{"compound": "Cs12CrIr3F28 (110) surface", "space_group": "Immm", "method": "r2SCAN meta-GGA", "surface energy [J/m2]": 0.16}
{"compound": "La3AlS6 (021) surface", "space_group": "Cmc21", "method": "r2SCAN meta-GGA", "surface energy [J/m2]": 0.61}
{"compound": "Ti7GeO16 (010) surface", "space_group": "P1", "method": "r2SCAN meta-GGA", "surface energy [J/m2]": 1.16}
{"compound": "CdZnGa4S8 (201) surface", "space_group": "P-4", "method": "r²SCAN+rVV10", "remark": "perhaps lowered by a distortion", "surface energy [J/m2]": 0.73}
{"compound": "Sm2InTe", "space_group": "Cmcm", "system": "(010) surface", "method": "r²SCAN+rVV10", "surface energy [J/m2]": 0.56}
{"compound": "CaMg2P2 (10-12) surface", "space_group": "P-3m1", "method": "r2SCAN meta-GGA", "surface energy [J/m2]": 0.88}
{"compound": "Zn16PbSi16Sb31 (001) surface", "space_group": "C2", "method": "r2SCAN meta-GGA", "surface energy [J/m2]": 0.66}
{"compound": "BaMg3Cd12Te16 (211) surface", "space_group": "I-43m", "method": "r2SCAN meta-GGA", "surface energy [J/m2]": 0.39}
{"compound": "MgZn7Se8 (331) surface", "space_group": "F-43m", "method": "r2SCAN meta-GGA", "surface energy [J/m2]": 0.58}
{"compound": "AlC4N2H4Br3 (201) surface", "space_group": "C2/c", "method": "r²SCAN+D4", "surface energy [J/m2]": 0.21}
{"compound": "MgNiGeO4 (010) surface", "space_group": "Imma", "method": "r²SCAN+U", "surface energy [J/m2]": 1.94}
{"compound": "CdHf4N3 (0001) surface", "space_group": "P63/mmc", "method": "r2SCAN meta-GGA", "surface energy [J/m2]": 1.51}
{"compound": "TiV2O4", "space_group": "Fd-3m", "system": "(311) surface", "method": "r²SCAN+U", "remark": "may be polar", "surface energy [J/m2]": 1.61}
{"compound": "Ni5Ge3 (30-1) surface", "space_group": "C2/c", "system": "ISPIN = 1", "method": "r2SCAN meta-GGA", "surface energy [J/m2]": 1.46}
{"compound": "VNiSi (001) surface", "space_group": "Pnma", "method": "r2SCAN meta-GGA", "surface energy [J/m2]": 2.55}
{"compound": "Y4CuTe3 (01-15) surface", "space_group": "R-3m", "method": "r²SCAN+rVV10", "surface energy [J/m2]": 0.80}